DFT results

α-cristobalite SiO2(101) with 4.9 F per nm², one impact of a neutral 50 eV Ar atom, incident along the normal, on a line that passes 0.67 Å from F 0.9 Å above the top and 1.21 Å from Si 0.6 Å below the top, slab at 0 K, depths below the host's highest atom, negative above it | r²SCAN molecular dynamics (remark: one trajectory, not a mean) | PE gain (t = 211.2 fs) 20.82 eV | PE gain (t = 335.4 fs) 18.10 eV